DFT results

We ran ωB97M-V/SMD//B3LYP-D4 on the third transition state in the aqueous cleavage of the B-O bond of B(OH)F-OSi(OH)3 (a cluster model of borosilicate glass) by water (helped by NH3) (3 further explicit waters, etchant at 1 mol/L, associative path; at this point: B-O breaks) and found that its B(central)–O(leaving) Wiberg index is 0.17, its IAO partial charge of the central B is 1.00 e and its leaving O atom charge (IAO) is -1.01 e.

We ran rev-vdW-DF2 on the surface reaction Hf(NH)I3_ads → HfNI3_ads + H_ads on HfN(100), Hf/N termination (remark: this method puts whole depositions too far uphill) and found that its reaction energy at infinite separation of the adsorbed species is 0.37 eV.

We ran r²SCAN+rVV10 on the reaction PH3(g) + CH3* → PH2* + CH4(g) (exchange with a surface group; the molecule's H atom bonds to the surface group's C atom, and the rest of the molecule stays on the surface) at a surface In atom on otherwise adsorbate-free InSb(110) surface (H on an adjacent Sb, 1.80 nm² surface cell) (remark: not checked against measurements) and found that its adsorption energy before reaction (negative if bound) is -0.69 eV, its overall reaction energy, from separated reactants to separated products is -0.70 eV, its pre-desorption reaction energy, from separated reactants to adsorbed products is -0.93 eV and its product desorption energy is 0.23 eV.

We ran DFT (r2SCAN) on O_i near the HfO2/GaN(0001) interface (1.0 Å into the amorphous HfO2 from interface 1, the Ga face, (0001), of GaN against HfO2, bonded to 2 Ga + 1 N at charge +2, bonded to 1 Ga + 2 Hf at charge -2) (remark: one site in one model; shallow levels aren't counted; includes a wider rearrangement of the stack; the defect moves or rebonds away from this site) and found that its energetically favoured charge state with EF at the top of the GaN valence band is 0.00 e and its equilibrium charge state with EF at the conduction band edge of GaN is -2 e.

We ran optB88-vdW//rev-vdW-DF2 on RhCl(PF3)2* → Rh(PF3)2* + Cl* on Rh(211) precovered with 5.6 Al/nm² (slab area 1.78 × 10⁻¹⁴ cm² per cell) (remark: the same calculation in rev-vdW-DF2 missed its lab check on clean surfaces' barriers; an adsorbed state may be short-lived; it may split as it lands) and found that its activation energy from the adsorbed reactant is 0.02 eV.

We ran PBEsol ΔSCF on r²SCAN+rVV10 geometries on a surface Mg atom (bonded to H and 5 O; level with the adsorbate-free surface's top heavy atom) beside intact adsorbed SiH2(NEt2)2 on bare, unpassivated (100) MgO (surface coverage 0.57 nm⁻²) (remark: its lab check passed, but had no case like this; its calibration, in a metal, may not carry over) and found that its BE(Mg 2p3/2) relative to E_vac of the surface prior to adsorption (single-line experimental calibration) is 53.53 eV.

We ran RPBE + harmonic transition-state theory on rescaled r²SCAN geometries and vibrations on C hopping between interstitial positions in rhodium monosilicide (RhSi) (Pnma, #62) (along [010], the slowest diffusion direction) (remark: not checked against measurements) and found that its log10 of the diffusion coefficient in m²/s at 100 °C is -21.3, its log10 of the diffusion coefficient in m²/s at 400 °C is -14.7, its log10 of the diffusion coefficient in m²/s at 800 °C is -11.6, its Arrhenius activation energy Ea of diffusion at 400 °C is 1.10 eV and its log₁₀[D₀/(m² s⁻¹)] at 400 °C is -6.4.

We ran DFT (r2SCAN) on the N_i–Ti_Hf complex in baddeleyite-type hafnium(IV) oxide (net magnetization 1 μB (q = +2), 0 μB (q = +1)) (remark: this method missed its lab check) and found that its ε(+2/+1) − Ev is 1.07 eV and its Ec − ε(+2/+1) is 3.51 eV.